Simulation summary

* AgCu2AsS4 (space group I-4, #82): HSE06 net magnetization 0.00 μB/atom
* AlGeTe (space group R-3m, #166), temperature: 300, carriers: holes, doping: 19: strained cells' stresses (r²SCAN+D4) longitudinal modulus used as AMSET input 56 GPa